crystal  case  theory  quadrupole coupling eQVzz/h of ²⁷Al [MHz]  net spin on the atom (in its Voronoi cell) [electrons]
corundum (Al2O3)  calcium-for-aluminum substitution adjacent to hydrogen in an interstitial position, charge +1, spin 1/2, about C1 symmetry, nucleus: Al with 6 O at 1.79 to 2.03 Å, 2.01 Å from the atom with the most spin  PBEsol on HSE06 geometries  4.91  -0.005